Compound & Space group & System & Method & Remark & Result \\
\hline
half-Heusler MgPtSb & F$\bar{4}$3m & (111) single crystal, in-plane transport perpendicular to [10$\bar{1}$], fully diffuse surface scattering (p = 0) & r2SCAN + a Boltzmann size-effect model & not checked against measurements; its bulk resistivity comes from a calculation that missed its lab check & square-wire resistivity at 295 K (5 nm wide) 33.6 μΩ cm; square-wire resistivity at 295 K (10 nm wide) 22.4 μΩ cm; square-wire resistivity at 295 K (20 nm wide) 16.8 μΩ cm \\
Li2RhAl & F-43m & (111) top surface, current along [10-1], single crystal with fully diffuse surfaces & r2SCAN + a Boltzmann size-effect model & not checked against measurements; its bulk resistivity comes from a calculation that missed its lab check & square-wire resistivity at 295 K (5 nm wide) 25.2 μΩ cm; square-wire resistivity at 295 K (10 nm wide) 16.3 μΩ cm; square-wire resistivity at 295 K (20 nm wide) 11.7 μΩ cm \\
L12 Pt$_3$Ag & - & (110) single crystal, transport along [001], fully diffuse surface scattering (p = 0) & r2SCAN + a Boltzmann size-effect model & not checked against measurements; its bulk resistivity comes from a calculation that missed its lab check & square-wire resistivity at 295 K (5 nm wide) 26.6 μΩ cm; square-wire resistivity at 295 K (10 nm wide) 18.2 μΩ cm; square-wire resistivity at 295 K (20 nm wide) 13.7 μΩ cm \\
D022 Al$_3$Ti & - & D0_22 phase, single-crystalline, specularity parameter p = 0, average over crystal orientations & RPBE + a Boltzmann size-effect model & not checked against measurements; its bulk resistivity comes from a calculation that missed its lab check & square-wire resistivity at 295 K (5 nm wide) 39.0 μΩ cm; square-wire resistivity at 295 K (10 nm wide) 24.8 μΩ cm; square-wire resistivity at 295 K (20 nm wide) 17.6 μΩ cm; square-wire resistivity at 295 K (50 nm wide) 13.3 μΩ cm \\
Au$_2$Be & I4/mmm & (001) single crystal, in-plane transport perpendicular to [100], fully diffuse surface scattering (p = 0) & r2SCAN + a Boltzmann size-effect model & not checked against measurements; its bulk resistivity comes from a calculation that missed its lab check & square-wire resistivity at 295 K (5 nm wide) 24.1 μΩ cm; square-wire resistivity at 295 K (10 nm wide) 16.3 μΩ cm; square-wire resistivity at 295 K (20 nm wide) 12.2 μΩ cm \\
cubic Laves phase Al$_2$Lu & - & (111) single crystal, in-plane transport perpendicular to [10$\bar{1}$], fully diffuse surface scattering (p = 0) & r2SCAN + a Boltzmann size-effect model & not checked against measurements; its bulk resistivity comes from a calculation that missed its lab check & square-wire resistivity at 295 K (5 nm wide) 50.2 μΩ cm; square-wire resistivity at 295 K (10 nm wide) 35.1 μΩ cm; square-wire resistivity at 295 K (20 nm wide) 27.5 μΩ cm \\
fcc Ca & - & (001) single crystal, transport along [110], fully diffuse surface scattering (p = 0) & r2SCAN + a Boltzmann size-effect model & not checked against measurements & square-wire resistivity at 295 K (5 nm wide) 30.6 μΩ cm; square-wire resistivity at 295 K (10 nm wide) 18.4 μΩ cm; square-wire resistivity at 295 K (20 nm wide) 12.1 μΩ cm \\
MgCu2 & Fd-3m & (110) top surface, current in that plane and perpendicular to [1-10], single crystal with fully diffuse surfaces & r2SCAN + a Boltzmann size-effect model & not checked against measurements; its bulk resistivity comes from a calculation that missed its lab check & square-wire resistivity at 295 K (5 nm wide) 23.8 μΩ cm; square-wire resistivity at 295 K (10 nm wide) 14.1 μΩ cm; square-wire resistivity at 295 K (20 nm wide) 9.15 μΩ cm \\